First-principles data

We ran r²SCAN + SOC on hexagonal LaBr₃ (No. 176) and found that its valence-band spin-splitting energy is 0.00 meV, its valence-band spin-splitting coefficient α is 0.00 eV Å, its spin splitting of the conduction band is 0.00 meV and its CB spin-splitting coefficient α is 0.00 eV Å.
We ran r²SCAN + SOC on monoclinic K₃Ac₂BiO₆ (No. 12) and found that its valence-band spin-splitting energy is 0.00 meV, its valence-band spin-splitting coefficient α is 0.00 eV Å, its spin splitting of the conduction band is 0.00 meV and its CB spin-splitting coefficient α is 0.00 eV Å.